Relaxed structures from a DFT study of the etch step *TiF + *O + HF(g) + HF(g) → *TiF-F + *O-H + HF(g), where F is shared with Ti (HF splitting its H-F bond over TiF and O, with a second HF as the proton's relay) on fluorinated anatase TiO2(101), with 5.2 terminal F and 5.2 bridging F per nm²

They can include metastable forms, forms that only their symmetry keeps from distorting, and reference structures, such as a clean host or a free molecule. Many lattices were held, and may come from another functional. Learned potentials proposed many of the starting structures, and made any amorphous part.

A slab (25 F, 1 H, 84 O and 48 Ti atoms), relaxed in r2SCAN+rVV10 with the first 42 atoms held:
158
Lattice="11.3252 0 0 0 10.2475 0 0 0 30" pbc="T T F"
F 3.767 3.546 6.002
F 7.538 3.544 6.002
F 11.314 3.545 6
F 1.879 8.669 6.002
F 5.65 8.667 6.001
F 9.429 8.669 6.001
F 3.764 1.224 7.089
F 7.542 1.224 7.09
F 11.317 1.224 7.089
F 1.877 6.347 7.089
F 5.652 6.347 7.089
F 9.429 6.348 7.089
Ti 3.766 3.128 7.697
Ti 7.542 3.128 7.697
Ti 11.317 3.127 7.695
Ti 1.878 8.25 7.697
Ti 5.652 8.25 7.697
Ti 9.428 8.251 7.696
O 1.878 3.411 7.979
O 5.653 3.412 7.982
O 9.428 3.411 7.98
O 3.765 8.535 7.982
O 7.541 8.535 7.98
O 11.316 8.536 7.98
O 3.765 4.921 8.495
O 7.541 4.921 8.493
O 11.316 4.92 8.493
O 1.878 10.044 8.495
O 5.653 10.044 8.493
O 9.428 10.045 8.494
Ti 3.766 0.142 8.724
Ti 7.541 0.141 8.724
Ti 11.317 0.142 8.724
Ti 1.879 5.265 8.725
Ti 5.654 5.265 8.725
Ti 9.43 5.266 8.725
O 3.767 1.957 9.402
O 7.542 1.957 9.403
O 11.316 1.958 9.403
O 1.879 7.081 9.402
O 5.655 7.081 9.403
O 9.43 7.081 9.403
O 1.885 4.924 10.565
O 5.653 4.924 10.576
O 9.426 4.926 10.566
O 11.316 10.049 10.565
O 3.767 10.052 10.569
O 7.54 10.051 10.568
Ti 5.652 6.81 11.25
Ti 3.762 1.671 11.266
Ti 7.546 1.67 11.264
Ti 11.316 1.673 11.264
Ti 1.879 6.799 11.265
Ti 9.425 6.798 11.265
O 1.881 2.016 11.469
O 5.654 2.022 11.476
O 9.427 2.013 11.47
O 3.768 7.143 11.47
O 7.538 7.144 11.466
O 11.315 7.135 11.476
O 3.773 3.505 12.043
O 7.538 3.506 12.027
O 11.316 3.509 12.016
O 1.878 8.634 12.017
O 5.652 8.633 12.027
O 9.427 8.633 12.018
Ti 5.656 3.836 12.233
Ti 1.877 3.853 12.223
Ti 9.428 3.853 12.223
Ti 3.764 8.979 12.23
Ti 7.54 8.978 12.231
Ti 11.315 8.973 12.221
O 3.779 0.589 12.913
O 7.526 0.588 12.913
O 11.32 0.586 12.906
O 1.89 5.711 12.904
O 5.653 5.723 12.904
O 9.405 5.711 12.909
O 1.873 3.549 14.083
O 9.429 3.544 14.081
O 5.68 3.583 14.144
O 3.75 8.68 14.093
O 7.552 8.677 14.095
O 11.315 8.671 14.088
Ti 5.682 5.454 14.722
Ti 3.75 0.275 14.783
Ti 7.555 0.27 14.782
Ti 11.315 0.271 14.774
Ti 1.878 5.411 14.772
Ti 9.438 5.403 14.778
O 1.88 0.624 14.974
O 5.652 0.632 15.016
O 9.425 0.622 14.973
O 3.766 5.744 15
O 7.531 5.71 15.044
O 11.314 5.767 14.952
O 3.766 2.128 15.534
O 7.538 2.129 15.531
O 11.315 2.101 15.547
O 1.88 7.241 15.547
O 9.417 7.232 15.541
O 5.656 7.271 15.485
Ti 5.662 2.41 15.773
Ti 1.875 2.457 15.75
Ti 9.435 2.456 15.75
Ti 3.766 7.579 15.772
Ti 7.536 7.578 15.783
Ti 11.313 7.578 15.759
O 1.85 4.332 16.406
O 9.49 4.325 16.402
O 3.765 9.454 16.435
O 7.544 9.454 16.437
O 11.313 9.46 16.422
O 5.449 4.413 16.536
H 4.493 4.582 16.671
O 1.907 2.186 17.603
O 5.681 2.205 17.627
O 9.379 2.183 17.6
O 3.828 7.278 17.608
O 7.469 7.289 17.615
O 11.304 7.305 17.603
Ti 9.409 4.044 18.248
Ti 1.861 4.038 18.263
O 7.532 4.474 18.316
Ti 3.794 9.161 18.284
Ti 7.518 9.166 18.29
Ti 11.316 9.156 18.266
O 3.733 4.467 18.367
O 11.306 4.389 18.461
O 1.871 9.466 18.514
O 9.435 9.47 18.517
Ti 5.675 3.883 18.626
O 5.653 9.513 18.553
O 3.756 0.674 19.031
O 7.553 0.668 19.049
O 11.316 0.757 18.992
O 1.854 5.881 19.043
O 9.423 5.873 19.021
O 5.642 5.738 19.241
Ti 1.885 1.022 19.309
Ti 9.425 1.029 19.311
Ti 3.731 6.152 19.336
Ti 7.54 6.153 19.313
Ti 11.299 6.157 19.33
Ti 5.656 1.111 19.44
F 4.575 2.79 19.848
F 6.759 2.794 19.85
F 1.821 2.951 19.882
F 9.473 2.961 19.872
F 3.764 8.045 19.916
F 7.536 8.042 19.916
F 11.309 8.054 19.911
F 1.864 0.638 21.009
F 9.452 0.657 21.013
F 3.646 5.68 21.017
F 7.65 5.669 20.991
F 11.287 5.708 21.015
F 5.655 0.578 21.091

A slab (25 F, 1 H, 84 O and 48 Ti atoms), relaxed in r2SCAN+rVV10 with the first 42 atoms held:
158
Lattice="11.3252 0 0 0 10.2475 0 0 0 30" pbc="T T F"
F 3.767 3.546 6.002
F 7.538 3.544 6.002
F 11.314 3.545 6
F 1.879 8.669 6.002
F 5.65 8.667 6.001
F 9.429 8.669 6.001
F 3.764 1.224 7.089
F 7.542 1.224 7.09
F 11.317 1.224 7.089
F 1.877 6.347 7.089
F 5.652 6.347 7.089
F 9.429 6.348 7.089
Ti 3.766 3.128 7.697
Ti 7.542 3.128 7.697
Ti 11.317 3.127 7.695
Ti 1.878 8.25 7.697
Ti 5.652 8.25 7.697
Ti 9.428 8.251 7.696
O 1.878 3.411 7.979
O 5.653 3.412 7.982
O 9.428 3.411 7.98
O 3.765 8.535 7.982
O 7.541 8.535 7.98
O 11.316 8.536 7.98
O 3.765 4.921 8.495
O 7.541 4.921 8.493
O 11.316 4.92 8.493
O 1.878 10.044 8.495
O 5.653 10.044 8.493
O 9.428 10.045 8.494
Ti 3.766 0.142 8.724
Ti 7.541 0.141 8.724
Ti 11.317 0.142 8.724
Ti 1.879 5.265 8.725
Ti 5.654 5.265 8.725
Ti 9.43 5.266 8.725
O 3.767 1.957 9.402
O 7.542 1.957 9.403
O 11.316 1.958 9.403
O 1.879 7.081 9.402
O 5.655 7.081 9.403
O 9.43 7.081 9.403
O 1.88 4.925 10.565
O 5.653 4.926 10.571
O 9.427 4.925 10.565
O 3.77 10.047 10.569
O 7.538 10.047 10.568
O 11.316 10.048 10.566
Ti 3.773 1.671 11.266
Ti 7.534 1.671 11.265
Ti 11.316 1.675 11.264
Ti 1.881 6.804 11.264
Ti 5.653 6.796 11.275
Ti 9.425 6.804 11.264
O 1.881 2.017 11.468
O 5.654 2.016 11.471
O 9.426 2.017 11.469
O 3.768 7.145 11.468
O 7.539 7.144 11.467
O 11.317 7.142 11.471
O 3.771 3.508 12.022
O 7.536 3.508 12.022
O 11.316 3.51 12.018
O 1.88 8.634 12.027
O 5.654 8.63 12.037
O 9.428 8.633 12.026
Ti 1.883 3.85 12.209
Ti 5.654 3.871 12.222
Ti 9.426 3.851 12.208
Ti 3.767 8.981 12.229
Ti 7.538 8.98 12.229
Ti 11.316 8.976 12.22
O 3.77 0.582 12.911
O 7.537 0.582 12.911
O 11.316 0.588 12.905
O 1.893 5.715 12.9
O 5.653 5.705 12.923
O 9.413 5.714 12.9
O 5.653 3.549 14.104
O 1.885 3.554 14.079
O 9.422 3.554 14.079
O 3.762 8.67 14.105
O 7.545 8.67 14.104
O 11.316 8.674 14.094
Ti 3.773 0.278 14.786
Ti 7.532 0.281 14.786
Ti 11.315 0.28 14.772
Ti 1.878 5.426 14.763
Ti 5.652 5.381 14.823
Ti 9.426 5.425 14.763
O 11.315 5.802 14.925
O 1.88 0.635 14.967
O 5.653 0.625 14.982
O 9.427 0.635 14.967
O 3.764 5.748 15.001
O 7.541 5.748 15
O 3.77 2.123 15.525
O 7.536 2.123 15.524
O 5.653 7.242 15.516
O 11.316 2.11 15.552
O 1.89 7.24 15.584
O 9.415 7.24 15.584
Ti 1.88 2.46 15.713
Ti 5.652 2.482 15.74
Ti 9.428 2.461 15.714
Ti 3.78 7.587 15.765
Ti 7.53 7.587 15.763
Ti 11.317 7.589 15.759
O 1.798 4.343 16.386
O 9.505 4.344 16.387
O 3.766 9.467 16.442
O 7.541 9.467 16.44
O 11.316 9.476 16.42
O 5.652 4.311 16.472
O 5.651 2.149 17.615
O 1.944 2.216 17.596
O 9.36 2.217 17.596
O 3.889 7.315 17.639
O 7.414 7.315 17.638
O 11.314 7.333 17.612
Ti 1.884 4.037 18.208
Ti 9.418 4.038 18.209
O 3.764 4.575 18.29
O 7.537 4.576 18.288
Ti 3.802 9.212 18.296
Ti 7.506 9.213 18.293
Ti 11.317 9.191 18.259
Ti 5.651 3.863 18.364
O 11.314 4.411 18.46
O 1.87 9.507 18.51
O 9.434 9.508 18.508
O 5.653 9.565 18.581
O 11.315 0.8 18.974
O 1.844 5.916 19.017
O 9.458 5.916 19.017
O 3.748 0.696 19.094
O 7.556 0.698 19.088
Ti 1.878 1.057 19.325
Ti 9.424 1.057 19.322
Ti 3.634 6.213 19.273
Ti 7.667 6.215 19.272
Ti 11.313 6.188 19.324
Ti 5.652 1.184 19.47
O 5.651 5.717 19.53
F 4.559 2.857 19.748
F 6.747 2.858 19.746
F 1.837 2.989 19.869
F 9.465 2.989 19.868
F 3.73 8.093 19.922
F 7.574 8.095 19.92
F 11.313 8.084 19.911
H 5.652 5.52 20.486
F 1.809 0.674 21.024
F 9.493 0.674 21.02
F 3.611 5.749 20.99
F 11.313 5.744 21.011
F 7.69 5.75 20.988
F 5.659 0.701 21.138

A slab (25 F, 1 H, 84 O and 48 Ti atoms), relaxed in r2SCAN+rVV10 with the first 42 atoms held:
158
Lattice="11.3252 0 0 0 10.2475 0 0 0 30" pbc="T T F"
F 3.767 3.546 6.002
F 7.538 3.544 6.002
F 11.314 3.545 6
F 1.879 8.669 6.002
F 5.65 8.667 6.001
F 9.429 8.669 6.001
F 3.764 1.224 7.089
F 7.542 1.224 7.09
F 11.317 1.224 7.089
F 1.877 6.347 7.089
F 5.652 6.347 7.089
F 9.429 6.348 7.089
Ti 3.766 3.128 7.697
Ti 7.542 3.128 7.697
Ti 11.317 3.127 7.695
Ti 1.878 8.25 7.698
Ti 5.652 8.25 7.696
Ti 9.428 8.251 7.696
O 1.878 3.411 7.979
O 5.653 3.412 7.982
O 9.428 3.411 7.98
O 3.765 8.535 7.982
O 7.541 8.535 7.98
O 11.316 8.536 7.98
O 3.765 4.921 8.495
O 7.541 4.922 8.494
O 11.316 4.92 8.494
O 1.878 10.044 8.495
O 5.653 10.044 8.493
O 9.428 10.045 8.494
Ti 3.766 0.142 8.724
Ti 7.541 0.141 8.724
Ti 11.317 0.142 8.724
Ti 1.879 5.265 8.725
Ti 5.654 5.265 8.725
Ti 9.43 5.266 8.725
O 3.767 1.957 9.402
O 7.542 1.957 9.403
O 11.316 1.958 9.403
O 1.879 7.081 9.402
O 5.655 7.081 9.403
O 9.43 7.081 9.403
O 1.88 4.923 10.564
O 5.656 4.922 10.574
O 9.425 4.921 10.568
O 11.316 10.049 10.567
O 3.765 10.05 10.568
O 7.539 10.051 10.565
Ti 3.776 1.675 11.264
Ti 7.532 1.686 11.264
Ti 11.315 1.68 11.263
Ti 1.88 6.798 11.265
Ti 5.651 6.786 11.274
Ti 9.427 6.798 11.266
O 1.882 2.019 11.463
O 5.655 2.024 11.473
O 9.426 2.024 11.466
O 3.764 7.136 11.473
O 7.541 7.135 11.472
O 11.316 7.144 11.468
O 3.772 3.51 12.03
O 7.538 3.511 12.043
O 11.315 3.508 12.026
O 1.881 8.631 12.031
O 5.652 8.633 12
O 9.425 8.63 12.024
Ti 1.884 3.845 12.214
Ti 5.651 3.877 12.25
Ti 9.429 3.853 12.219
Ti 3.769 8.976 12.224
Ti 7.535 8.978 12.203
Ti 11.316 8.978 12.215
O 3.772 0.586 12.908
O 7.542 0.591 12.899
O 11.315 0.594 12.902
O 1.872 5.704 12.901
O 5.647 5.709 12.932
O 9.434 5.705 12.905
O 1.889 3.538 14.08
O 9.428 3.55 14.105
O 5.647 3.552 14.131
O 3.806 8.672 14.094
O 7.496 8.678 14.078
O 11.308 8.688 14.087
Ti 3.787 0.29 14.775
Ti 7.518 0.315 14.764
Ti 11.312 0.293 14.766
Ti 1.873 5.393 14.762
Ti 5.651 5.369 14.843
Ti 9.429 5.401 14.773
O 7.539 5.773 14.95
O 1.882 0.638 14.957
O 5.653 0.643 14.992
O 9.425 0.654 14.966
O 3.765 5.744 14.99
O 11.31 5.74 14.977
O 1.865 7.243 15.482
O 9.441 7.253 15.485
O 3.774 2.121 15.558
O 7.531 2.119 15.582
O 11.312 2.119 15.552
Ti 1.883 2.442 15.738
O 5.653 7.199 15.691
Ti 7.564 7.595 15.697
Ti 11.319 7.581 15.732
Ti 5.649 2.502 15.823
Ti 9.427 2.46 15.751
Ti 3.738 7.573 15.752
O 1.83 4.325 16.403
O 0.015 9.468 16.422
O 3.751 9.465 16.423
O 7.573 9.483 16.386
O 5.7 4.331 16.492
O 9.38 4.357 16.451
O 1.894 2.166 17.603
O 9.435 2.201 17.627
O -0.001 7.305 17.596
O 3.626 7.307 17.598
O 7.69 7.341 17.567
O 5.598 2.219 17.688
H 5.627 6.603 17.695
Ti 1.884 4.007 18.225
Ti 0.01 9.144 18.248
Ti 3.756 9.112 18.242
Ti 7.583 9.187 18.21
Ti 9.417 4.018 18.276
O 3.736 4.363 18.396
O 5.674 9.452 18.411
Ti 5.617 3.973 18.456
O 11.298 4.371 18.497
O 1.891 9.468 18.543
O 9.469 9.497 18.493
O 7.511 4.404 18.601
O 5.669 6.17 18.566
O 7.568 0.726 19.007
O 0.012 0.753 19.035
O 1.894 5.843 19.01
O 3.781 0.712 19.07
O 9.446 5.893 19.07
Ti 1.898 1.024 19.343
Ti 9.458 1.025 19.336
Ti 0.053 6.146 19.327
Ti 7.649 6.225 19.273
Ti 5.664 0.906 19.362
Ti 3.756 6.08 19.508
F 1.892 2.934 19.899
F 9.434 2.927 19.928
F 0.007 8.043 19.902
F 3.957 8.014 19.88
F 7.553 8.125 19.862
F 5.877 2.712 19.988
F 5.058 4.854 20.277
F 5.678 0.335 21.007
F 1.877 0.615 21.037
F 9.432 0.585 21.021
F 0.031 5.713 21.014
F 7.404 5.882 20.964
F 3.182 6.065 21.157

A slab (25 F, 1 H, 84 O and 48 Ti atoms), relaxed in r2SCAN+rVV10 with the first 42 atoms held:
158
Lattice="11.3252 0 0 0 10.2475 0 0 0 30" pbc="T T F"
F 3.767 3.546 6.002
F 7.538 3.544 6.002
F 11.314 3.545 6
F 1.879 8.669 6.002
F 5.65 8.667 6.001
F 9.429 8.669 6.001
F 3.764 1.224 7.089
F 7.542 1.224 7.09
F 11.317 1.224 7.089
F 1.877 6.347 7.089
F 5.652 6.347 7.089
F 9.429 6.348 7.089
Ti 3.766 3.128 7.697
Ti 7.542 3.128 7.697
Ti 11.317 3.127 7.695
Ti 1.878 8.25 7.697
Ti 5.652 8.25 7.697
Ti 9.428 8.251 7.696
O 1.878 3.411 7.979
O 5.653 3.412 7.982
O 9.428 3.411 7.98
O 3.765 8.535 7.982
O 7.541 8.535 7.98
O 11.316 8.536 7.98
O 3.765 4.921 8.495
O 7.541 4.921 8.493
O 11.316 4.92 8.493
O 1.878 10.044 8.495
O 5.653 10.044 8.493
O 9.428 10.045 8.494
Ti 3.766 0.142 8.724
Ti 7.541 0.141 8.724
Ti 11.317 0.142 8.724
Ti 1.879 5.265 8.725
Ti 5.654 5.265 8.725
Ti 9.43 5.266 8.725
O 3.767 1.957 9.402
O 7.542 1.957 9.403
O 11.316 1.958 9.403
O 1.879 7.081 9.402
O 5.655 7.081 9.403
O 9.43 7.081 9.403
O 1.879 4.926 10.565
O 5.654 4.926 10.571
O 9.427 4.925 10.564
O 3.77 10.046 10.569
O 7.537 10.047 10.568
O 11.315 10.048 10.566
Ti 3.774 1.672 11.266
Ti 7.534 1.671 11.265
Ti 11.316 1.677 11.264
Ti 1.88 6.805 11.264
Ti 5.653 6.796 11.275
Ti 9.425 6.805 11.264
O 1.881 2.019 11.467
O 5.654 2.016 11.471
O 9.427 2.018 11.468
O 3.769 7.146 11.466
O 7.54 7.145 11.466
O 11.317 7.143 11.469
O 3.771 3.508 12.022
O 7.536 3.508 12.022
O 11.316 3.51 12.018
O 1.88 8.633 12.027
O 5.655 8.63 12.038
O 9.428 8.634 12.026
Ti 1.882 3.851 12.208
Ti 5.654 3.871 12.221
Ti 9.425 3.852 12.208
Ti 3.767 8.98 12.228
Ti 7.539 8.981 12.229
Ti 11.316 8.977 12.22
O 3.769 0.583 12.91
O 7.537 0.583 12.911
O 11.317 0.588 12.904
O 1.893 5.715 12.899
O 5.654 5.705 12.922
O 9.415 5.715 12.899
O 1.885 3.555 14.078
O 5.653 3.55 14.104
O 9.421 3.555 14.079
O 3.76 8.672 14.105
O 7.545 8.671 14.105
O 11.315 8.675 14.094
Ti 3.772 0.279 14.785
Ti 7.532 0.282 14.786
Ti 11.314 0.282 14.772
Ti 1.878 5.428 14.763
Ti 5.653 5.382 14.822
Ti 9.427 5.426 14.763
O 11.315 5.805 14.924
O 1.88 0.637 14.966
O 5.653 0.627 14.98
O 9.428 0.637 14.966
O 3.765 5.75 14.999
O 7.541 5.75 14.998
O 3.769 2.124 15.524
O 7.537 2.123 15.526
O 5.652 7.244 15.514
O 11.316 2.112 15.552
O 1.89 7.241 15.586
O 9.414 7.241 15.586
Ti 1.88 2.462 15.712
Ti 5.653 2.483 15.737
Ti 9.427 2.463 15.714
Ti 3.779 7.588 15.764
Ti 7.529 7.589 15.762
Ti 11.316 7.591 15.758
O 1.797 4.345 16.385
O 9.507 4.345 16.385
O 3.767 9.469 16.44
O 7.541 9.469 16.44
O 11.316 9.478 16.42
O 5.653 4.313 16.47
O 1.944 2.219 17.595
O 5.652 2.152 17.613
O 9.361 2.22 17.597
O 3.891 7.317 17.638
O 7.414 7.317 17.639
O 11.314 7.336 17.613
Ti 1.885 4.042 18.208
Ti 9.418 4.042 18.21
O 3.765 4.577 18.288
O 7.539 4.581 18.285
Ti 3.803 9.216 18.295
Ti 7.506 9.213 18.293
Ti 11.316 9.194 18.259
Ti 5.654 3.866 18.362
O 11.314 4.415 18.46
O 1.871 9.51 18.508
O 9.434 9.509 18.509
O 5.653 9.567 18.581
O 11.315 0.801 18.976
O 1.845 5.919 19.017
O 9.458 5.919 19.019
O 3.75 0.701 19.088
O 7.557 0.699 19.088
Ti 1.879 1.06 19.321
Ti 9.425 1.06 19.321
Ti 3.636 6.216 19.272
Ti 7.667 6.217 19.273
Ti 11.314 6.192 19.324
Ti 5.655 1.188 19.468
O 5.652 5.716 19.532
F 4.564 2.862 19.749
F 6.753 2.861 19.739
F 1.838 2.993 19.867
F 9.466 2.993 19.868
F 3.73 8.096 19.921
F 7.575 8.096 19.922
F 11.316 8.088 19.911
H 5.651 5.514 20.487
F 1.813 0.679 21.02
F 9.49 0.679 21.02
F 7.691 5.748 20.988
F 3.611 5.752 20.988
F 11.313 5.751 21.011
F 5.656 0.71 21.137
